Computed values

1. Ti2CN in #123: r²SCAN (remark: metallic, and in good metals electrons carry most of the heat) electronic thermal conductivity by Wiedemann Franz at 300 K 48 W/(m K), bulk over shear modulus 1.32, longitudinal sound speed 10.5 km/s, transverse sound speed 6.43 km/s, mean sound speed 7.10 km/s, Debye temperature 989 K, minimum lattice thermal conductivity 2.8 W/(m K)
2. Hf3IrAl3Si2 in #189: r²SCAN (remark: metallic, and in good metals electrons carry most of the heat) electronic thermal conductivity by Wiedemann Franz at 300 K 5.6 W/(m K), bulk over shear modulus 2.24, longitudinal sound speed 4.95 km/s, transverse sound speed 2.62 km/s, mean sound speed 2.93 km/s, Debye temperature 342 K, minimum lattice thermal conductivity 0.88 W/(m K)